First-principles data

Compound	Space group	Theory	Theoretical smallest direct gap [eV]
InGaAlAs₃	P3m1	LDA	0.161
CSi₃	R3	HSE06@PBE	1.454